{"compound": "hexagonal hafnium diboride", "system": "+3% uniaxial deformation along [11-20], cell otherwise fixed", "method": "HSE06", "calculated VBM–CBM gap [eV]": 0.00, "experiment": "unstrained HfB2 (P6/mmm): band gap = 0 eV (a metal, no gap)"}
{"compound": "rhombohedral Y2SiBr2", "space_group": "R-3m, no. 166", "method": "rVV10", "isotropic shear modulus μ (Hill approximation) [GPa]": 17.05, "VRH Young's modulus [GPa]": 43.11, "elastic tensor component C11 [GPa]": 73.11, "elastic tensor component C12 [GPa]": 20.94, "elastic tensor component C13 [GPa]": 15.18, "elastic tensor component C33 [GPa]": 39.23}
{"compound": "YZrIn2", "space_group": "Fm-3m", "method": "PBEsol", "remark": "doubtful: the cell is unstable against strain in DFT", "elastic tensor component C11 [GPa]": 48.94, "elastic tensor component C12 [GPa]": 94.90, "elastic tensor component C44 [GPa]": 43.52}
{"compound": "trigonal ordered Sn0.375Ge0.25Si0.375", "space_group": "P3m1, no. 156", "system": "P = 2 GPa", "method": "r2SCAN", "remark": "without LO-TO splitting", "top zone-centre optical mode [cm-1]": 384}
{"compound": "RuPt5", "space_group": "Cmmm", "method": "HSE06", "calculated VBM–CBM gap [eV]": 0.00}
{"compound": "monoclinic BaAg2SiS2Te2", "space_group": "C2, no. 5", "method": "HSE06", "formation enthalpy [eV atom⁻¹]": -0.83}
{"compound": "rhombohedral KGeH3 (potassium germyl)", "space_group": "R3m, no. 160", "method": "PBEsol", "remark": "without LO-TO splitting", "top zone-centre optical mode [cm-1]": 1592}
{"compound": "tetragonal Zr2N", "space_group": "P4_2/mnm, no. 136", "method": "MS-PBEl", "V/N [A^3/atom]": 16.2}